First-principles data

With SevenNet-0 (machine-learned potential), we obtain for SnGeSb4Se8 (Cm) a formation energy of -0.2 eV per atom.
Calculations on CdZnGe2O6 (R3) with WC yield a formation energy of -1.7 eV per atom.
Calculations on La4Mn3NiSi4 (Pmm2) with PW91 (remark: doubtful: it includes the strain energy of another functional's geometry) yield a formation energy of -0.5 eV per atom.
With DFT-PBE, we obtain for WTaIrPt (Pmm2) a formation energy of -0.4 eV per atom.